When GeHgRb$_2$Se$_4$ (I$\bar{4}$2m, no. 121) (-1.5% biaxial strain parallel to (100), zero out-of-plane strain) is calculated with HSE06, the calculated band gap is 2.46 eV.
We ran HSE06 on CaCl$_4$CsRb (I4mm, no. 107) (under biaxial strain of +2.4% in the (001) plane) and found that its calculated band gap is 6.20 eV.
When C$_5$Si$_3$Ti$_2$ (Imm2, no. 44) is calculated with M06-SX, the calculated band gap is 1.75 eV.
When AlNi$_2$Ru$_3$ (P3m1, no. 156) is calculated with BEEF-vdW, the calculated band gap is 0.00 eV.
We ran r2SCAN on Au$_2$BaHfSSe$_3$ (P1, no. 1) (at the lattice parameters of BaAg$_2$HfSe$_3$S) and found that its calculated band gap is 0.84 eV.
When Hf$_3$S$_2$Se$_3$Te (Cm, no. 8) (at the lattice parameters of Mo$_3$S$_2$Se$_3$Te) is calculated with r2SCAN+D3(BJ), the calculated band gap is 0.00 eV.
We ran r2SCAN on As$_2$BiY$_3$ (P$\bar{3}$m1, no. 164) and found that its calculated band gap is 0.00 eV.
We ran r2SCAN+D4 on ordered FrNaTe$_{0.75}$Se$_{0.25}$ (I4mm, no. 107) and found that its calculated band gap is 2.17 eV.
When Sn2F3Cl (Cmcm) is calculated with HSE06, the calculated band gap is 3.86 eV.
When CuTiW (P4/nmm, no. 129) (under biaxial strain of +3.6% in the (110) plane) is calculated with AM05, the calculated band gap is 0.00 eV.
In experiments on Ga0.6Al0.4Sb (alloy, F-43m), the band gap is 1.16 eV (300 K, cast ingot, p-type 8.6e17 to 2.8e18 cm-3, optical). We ran PBEsol+D3(BJ)+SOC on ordered Ga$_{0.6}$Al$_{0.4}$Sb (I$\bar{4}$m2, no. 119) and found that its calculated band gap is 0.35 eV.
We ran LDA on Mo2SSe3 (C2/m) and found that its calculated band gap is 0.75 eV.
When RuTa$_2$Ti (F$\bar{4}$3m, no. 216) (at a pressure of 9 GPa) is calculated with r2SCAN, the calculated band gap is 0.00 eV.
We ran HSE06 on Cu$_3$MgTi$_2$ (P4/mmm, no. 123) and found that its calculated band gap is 0.00 eV.
We ran AM05 on Sc2TiN (Immm) and found that its calculated band gap is 0.00 eV.
When yttrium digermanate (P2$_1$/m, no. 11) is calculated with DD-RSH-CAM, the calculated band gap is 7.53 eV.
When AsB$_2$Sb (P$\bar{4}$m2, no. 115) (uniaxial strain ∥ [001]: -0.75%) is calculated with DD-r2SCANH, the calculated band gap is 1.37 eV.
We ran HSE06 on MgZr$_3$ (I4/mmm, no. 139) and found that its calculated band gap is 0.00 eV.
We ran HISS+SOC on Al$_3$Au$_4$Ca (P4/mmm, no. 123) (at the lattice parameters of CaMg$_3$Au$_4$) and found that its calculated band gap is 0.00 eV.
We ran PBEsol+SOC on Ge$_2$Si$_2$Y (P$\bar{3}$m1, no. 164) and found that its calculated band gap is 0.00 eV.
When Ba$_2$I$_2$MgS$_2$ (I4/mmm, no. 139) is calculated with TPSSh, the calculated band gap is 3.04 eV.
We ran HSE06 on CoPd5 (P-62m) (+1.5% biaxial strain in the (10-10) plane) and found that its calculated band gap is 0.00 eV.
When antiperovskite Sc3InN (Pm-3m) (-1.2% uniaxial strain along [110]) is calculated with OFR2, the calculated band gap is 0.00 eV.
We ran optB86b-vdW on CaZrSb2 (R3m) and found that its calculated band gap is 0.00 eV.
In the lab, CuO2Y (phase not stated) at ambient pressure shows an optical gap of 3.5 eV. When 2H delafossite CuO$_2$Y (at a pressure of 2.5 GPa) is calculated with GLLB-SC, the calculated band gap is 4.88 eV.
We ran WC on ordered Mg$_{0.25}$Cd$_{0.25}$Zn$_{0.5}$O (R3m, no. 160) and found that its calculated band gap is 0.53 eV.
We ran LDA (VWN) on HfNiPdPt (Pmmm, no. 47) (at the lattice parameters of HfRhPtPd) and found that its calculated band gap is 0.00 eV.
When InZr$_2$ (I4/mmm, no. 139) is calculated with r2SCAN, the calculated band gap is 0.00 eV.
We ran r2SCAN+D3(BJ) on chalcopyrite CuBSe2 (I-42d) (+1% biaxial strain in the (001) plane) and found that its calculated band gap is 1.60 eV.
We ran HISS on ordered SnS$_{1.5}$Se$_{0.5}$ (Ima2, no. 46) and found that its calculated band gap is 1.86 eV.
When PtGeS (Pca21) is calculated with HSE06, the calculated band gap is 1.36 eV.
We ran r2SCAN on I$_6$K$_2$RbY (R3, no. 146) and found that its calculated band gap is 4.04 eV.